DFT results

According to r²SCAN+rVV10, monoclinic RbPbBeBr₅ [C2/c, no. 15] has a mean atoms-in-molecules (AIM) charge on Rb of 0.86 e, a mean atoms-in-molecules (AIM) charge on Pb of 1.22 e, a mean atoms-in-molecules (AIM) charge on Be of 1.69 e and a mean atoms-in-molecules (AIM) charge on Br of -0.75 e.

According to r2SCAN meta-GGA, hexagonal La₃MnIn₃Ge₂ [P-62m, no. 189] has a mean atoms-in-molecules (AIM) charge on La of 1.35 e, a mean atoms-in-molecules (AIM) charge on Mn of -0.08 e, a mean atoms-in-molecules (AIM) charge on In of -0.41 e and a mean atoms-in-molecules (AIM) charge on Ge of -1.36 e.

According to r²SCAN+rVV10, cubic ordered Mg₀.₇₅Zn₀.₂₅Po [P-43m, no. 215] has a mean atoms-in-molecules (AIM) charge on Mg of 1.56 e, a mean atoms-in-molecules (AIM) charge on Zn of 0.53 e and a mean atoms-in-molecules (AIM) charge on Po of -1.30 e.

At the r²SCAN+rVV10 level, C6H6N10O10 [P21/c] shows a mean atoms-in-molecules (AIM) charge on C of 0.80 e, a mean atoms-in-molecules (AIM) charge on H of 0.62 e, a mean atoms-in-molecules (AIM) charge on O of -0.61 e and a mean atoms-in-molecules (AIM) charge on N of -0.23 e.

At the r2SCAN meta-GGA level, monoclinic InVO₂(SeO₃)₂ [Pm, no. 6] shows a mean atoms-in-molecules (AIM) charge on In of 2.07 e, a mean atoms-in-molecules (AIM) charge on V of 2.31 e, a mean atoms-in-molecules (AIM) charge on Se of 2.16 e and a mean atoms-in-molecules (AIM) charge on O of -1.09 e.

According to r2SCAN meta-GGA, tetragonal W₅RhIr₄ [P4/mmm, no. 123] has a mean atoms-in-molecules (AIM) charge on W of 0.87 e, a mean atoms-in-molecules (AIM) charge on Rh of -0.71 e and a mean atoms-in-molecules (AIM) charge on Ir of -0.91 e.

According to r2SCAN meta-GGA, Zr3MnB7 [Cmcm] has a mean atoms-in-molecules (AIM) charge on Zr of 1.63 e, a mean atoms-in-molecules (AIM) charge on Mn of 0.64 e and a mean atoms-in-molecules (AIM) charge on B of -0.79 e.

At the r²SCAN+U level, Ca2AlVO5 [Cm] shows a mean atoms-in-molecules (AIM) charge on Ca of 1.59 e, a mean atoms-in-molecules (AIM) charge on Al of 2.55 e, a mean atoms-in-molecules (AIM) charge on V of 1.92 e and a mean atoms-in-molecules (AIM) charge on O of -1.53 e.

At the r2SCAN meta-GGA level, Ca4Pt4Ge3 [C2/c] shows a mean atoms-in-molecules (AIM) charge on Ca of 1.40 e, a mean atoms-in-molecules (AIM) charge on Pt of -1.32 e and a mean atoms-in-molecules (AIM) charge on Ge of -0.11 e.

According to r2SCAN meta-GGA, orthorhombic Ni₅Zn [Cmmm, no. 65] has a mean atoms-in-molecules (AIM) charge on Ni of -0.06 e and a mean atoms-in-molecules (AIM) charge on Zn of 0.31 e.

At the r²SCAN+rVV10 level, monoclinic C₁₄H₁₂F₂MgO₆ [P2₁/c, no. 14] shows a mean atoms-in-molecules (AIM) charge on Mg of 1.78 e, a mean atoms-in-molecules (AIM) charge on H of 0.27 e, a mean atoms-in-molecules (AIM) charge on C of 0.31 e, a mean atoms-in-molecules (AIM) charge on O of -1.32 e and a mean atoms-in-molecules (AIM) charge on F of -0.70 e.

According to r2SCAN meta-GGA, hexagonal Y₃AgSiSe₇ [P6₃, no. 173] has a mean atoms-in-molecules (AIM) charge on Ag of 0.12 e, a mean atoms-in-molecules (AIM) charge on Y of 1.98 e, a mean atoms-in-molecules (AIM) charge on Si of 2.22 e and a mean atoms-in-molecules (AIM) charge on Se of -1.19 e.

At the r²SCAN+U level, tetragonal SrCuF₄ [I4₁/a, no. 88] shows a mean atoms-in-molecules (AIM) charge on Sr of 1.73 e, a mean atoms-in-molecules (AIM) charge on Cu of 1.41 e and a mean atoms-in-molecules (AIM) charge on F of -0.79 e.

At the r²SCAN+U level, RbNb3VCl11 [Pnma] shows a mean atoms-in-molecules (AIM) charge on Rb of 0.90 e, a mean atoms-in-molecules (AIM) charge on Nb of 1.62 e, a mean atoms-in-molecules (AIM) charge on V of 1.44 e and a mean atoms-in-molecules (AIM) charge on Cl of -0.65 e.

At the r2SCAN meta-GGA level, hexagonal Ba₃SrCa₅ [P6₃/mcm, no. 193] shows a mean atoms-in-molecules (AIM) charge on Ba of 0.53 e, a mean atoms-in-molecules (AIM) charge on Sr of 0.76 e and a mean atoms-in-molecules (AIM) charge on Ca of -0.47 e.

At the r2SCAN meta-GGA level, FeCoGeSi [P21] shows a mean atoms-in-molecules (AIM) charge on Fe of -0.09 e, a mean atoms-in-molecules (AIM) charge on Co of -0.26 e, a mean atoms-in-molecules (AIM) charge on Ge of 0.03 e and a mean atoms-in-molecules (AIM) charge on Si of 0.31 e.

At the r2SCAN meta-GGA level, monoclinic Ni₄IrPt₃ [C2/m, no. 12] shows a mean atoms-in-molecules (AIM) charge on Ni of 0.41 e, a mean atoms-in-molecules (AIM) charge on Ir of -0.26 e and a mean atoms-in-molecules (AIM) charge on Pt of -0.45 e.

At the r2SCAN meta-GGA level, cubic ZrIrPdIn [F-43m, no. 216] shows a mean atoms-in-molecules (AIM) charge on Zr of 1.76 e, a mean atoms-in-molecules (AIM) charge on Ir of -1.55 e, a mean atoms-in-molecules (AIM) charge on Pd of -0.75 e and a mean atoms-in-molecules (AIM) charge on In of 0.54 e.

According to r²SCAN+rVV10, C12H6Br4O4S [C2/c] has a mean atoms-in-molecules (AIM) charge on C of 0.07 e, a mean atoms-in-molecules (AIM) charge on H of 0.29 e, a mean atoms-in-molecules (AIM) charge on O of -1.29 e, a mean atoms-in-molecules (AIM) charge on S of 2.66 e and a mean atoms-in-molecules (AIM) charge on Br of -0.03 e.

According to r²SCAN+rVV10, rhombohedral PtTe [R-3m, no. 166] has a mean atoms-in-molecules (AIM) charge on Pt of -0.38 e and a mean atoms-in-molecules (AIM) charge on Te of 0.38 e.

At the r2SCAN meta-GGA level, tetragonal Cs₂TlPaF₈ [I-4m2, no. 119] shows a mean atoms-in-molecules (AIM) charge on Cs of 0.93 e, a mean atoms-in-molecules (AIM) charge on Tl of 0.91 e, a mean atoms-in-molecules (AIM) charge on Pa of 3.28 e and a mean atoms-in-molecules (AIM) charge on F of -0.76 e.

According to r2SCAN meta-GGA, orthorhombic ErPdAs [Pnma, no. 62] has a mean atoms-in-molecules (AIM) charge on Er of 1.66 e, a mean atoms-in-molecules (AIM) charge on Pd of -0.55 e and a mean atoms-in-molecules (AIM) charge on As of -1.11 e.

According to r2SCAN meta-GGA, orthorhombic LaZnAl [Imma, no. 74] has a mean atoms-in-molecules (AIM) charge on La of 1.09 e, a mean atoms-in-molecules (AIM) charge on Zn of -0.73 e and a mean atoms-in-molecules (AIM) charge on Al of -0.35 e.

At the r2SCAN meta-GGA level, Ba2PdPtCu6 [R-3m] shows a mean atoms-in-molecules (AIM) charge on Ba of 1.30 e, a mean atoms-in-molecules (AIM) charge on Pd of -0.74 e, a mean atoms-in-molecules (AIM) charge on Pt of -1.10 e and a mean atoms-in-molecules (AIM) charge on Cu of -0.13 e.

According to r2SCAN meta-GGA, Hf5Ga2Bi [I4/mcm] has a mean atoms-in-molecules (AIM) charge on Hf of 0.95 e, a mean atoms-in-molecules (AIM) charge on Ga of -1.56 e and a mean atoms-in-molecules (AIM) charge on Bi of -1.66 e.

According to r²SCAN+rVV10, triclinic C₁₈H₁₃N₃O [P-1, no. 2] has a mean atoms-in-molecules (AIM) charge on C of 0.18 e, a mean atoms-in-molecules (AIM) charge on H of 0.07 e, a mean atoms-in-molecules (AIM) charge on O of -1.23 e and a mean atoms-in-molecules (AIM) charge on N of -0.97 e.

According to r2SCAN meta-GGA, LaAu2Ge3 [I4/mmm] has a mean atoms-in-molecules (AIM) charge on La of 1.62 e, a mean atoms-in-molecules (AIM) charge on Au of -0.87 e and a mean atoms-in-molecules (AIM) charge on Ge of 0.04 e.

According to r2SCAN meta-GGA, orthorhombic silicon disulfide (SiS₂) [I2₁2₁2₁, no. 24] has a mean atoms-in-molecules (AIM) charge on Si of 2.65 e and a mean atoms-in-molecules (AIM) charge on S of -1.33 e.

According to r2SCAN meta-GGA, LaNi5H7 [P63mc] has a mean atoms-in-molecules (AIM) charge on La of 1.74 e, a mean atoms-in-molecules (AIM) charge on Ni of 0.16 e and a mean atoms-in-molecules (AIM) charge on H of -0.36 e.

According to r2SCAN meta-GGA, orthorhombic magnesium orthotitanate (Mg₂TiO₄) [Pbam, no. 55] has a mean atoms-in-molecules (AIM) charge on Mg of 1.75 e, a mean atoms-in-molecules (AIM) charge on Ti of 2.36 e and a mean atoms-in-molecules (AIM) charge on O of -1.47 e.

At the r2SCAN meta-GGA level, hexagonal ordered In₀.₂₅Ga₀.₇₅ [P6₃/mmc, no. 194] shows a mean atoms-in-molecules (AIM) charge on In of 0.20 e and a mean atoms-in-molecules (AIM) charge on Ga of -0.07 e.

At the r2SCAN meta-GGA level, Co5PtS8 [F-43m] shows a mean atoms-in-molecules (AIM) charge on Co of 0.78 e, a mean atoms-in-molecules (AIM) charge on Pt of 0.19 e and a mean atoms-in-molecules (AIM) charge on S of -0.51 e.